Computed values

hexagonal Ag1 C1 F1 O3 Sr1 (P-6m2) by DFT (LDA) → calculated minimum direct band gap 1.824 eV
Be2PN3 (Cmc21), at 5 GPa by DFT-HSE06 → calculated minimum direct band gap 6.459 eV
HfPt2S3Se3 (Cm) by HISS+SOC → calculated minimum direct band gap 1.923 eV
orthorhombic B1 F1 S1 (Amm2) by rVV10 → calculated minimum direct band gap 2.826 eV
MgCu2GeSe4 (I-42m), -3% uniaxial strain along [001] by MVS → calculated minimum direct band gap 1.108 eV
triclinic Ag2 Ga2 S1 Se1 Te2 (P1) by DFT-HSE06 → calculated minimum direct band gap 1.409 eV
Ca2Zn4S2TeSe3 (C2) by GLLB-SC → calculated minimum direct band gap 2.544 eV
InSiTe3 (P-31m), -2.4% uniaxial strain along [1-100] by HSE06+D3 → calculated minimum direct band gap 1.259 eV, strain energy 4.233 meV/atom, uniaxial stress σ (positive in tension) -1.853 GPa
Ba2BiSbO6 (C2/m), +3% uniaxial strain along [100] by M06-SX → calculated minimum direct band gap 4.330 eV
MgHfO3 (R-3) by DFT (LDA) → calculated minimum direct band gap 4.934 eV
HfS2 (R-3m), at 1 GPa by r2SCAN+D3(BJ) → calculated minimum direct band gap 2.245 eV
AlB4N5 (Imm2), +1% biaxial strain in the (001) plane by DFT-PBEsol → calculated minimum direct band gap 3.040 eV
trigonal Hf2TiS6 (hafnium titanium sulfide) (P-3m1), +2% (0001) biaxial strain, out-of-plane dimension fixed by revTPSS → calculated minimum direct band gap 0.655 eV
Mg3ZnO4 (P-6m2), +0.75% biaxial strain in the (0001) plane by PBEsol+D3(BJ) → calculated minimum direct band gap 2.686 eV
orthorhombic Sb4 Se3 (Pnma) by TASK → calculated minimum direct band gap 1.903 eV
monoclinic Ge1 Si4 Sn3 (Cm), uniaxial strain ∥ [100]: -3%, transverse dimensions constant by DFT-r2SCAN (remark: doubtful: the gap is so narrow that the bands may be crossed or inverted) → calculated minimum direct band gap 0.091 eV